crystal & symmetry & system & functional & mean outward shift of the defect site's first shell of neighbours [Å] & largest shift of a host atom [Å] \\
\hline
Heusler FeCo₂Ge & - & neutral V_Ge, supercell of 32 atoms & PBEsol & -0.045 & 0.045 \\
cubic barium titanium tin oxide Ba₂TiSnO₆ & Fm-3m, cubic & neutral V_Ba, supercell of 30 atoms & PBEsol & 0.046 & 0.092 \\
hexagonal HfSiC₂ & P6₃mc, hexagonal & neutral Si_C (next to 3 Hf and 1 Si), supercell of 32 atoms & PBEsol & 0.324 & 0.626 \\
trigonal titanium tantalum tungsten nitride TiTaWN₃ & P3m1, trigonal & neutral V_Ti, supercell of 24 atoms & r2SCAN & 0.065 & 0.111 \\